crystal  theory  remark  thermochemical threshold energy at 0 K [eV]
gas-phase ion-pair formation e⁻ + GaH(NEtMe) → Ga(NEtMe)⁺ + H⁻ + e⁻  r²SCAN-D4//ωB97X-D3(BJ)  not checked against measurements  8.01